Simulation summary

According to r2SCAN meta-GGA, Cs2AlTiO3N [R3] has a bulk modulus of 64 GPa.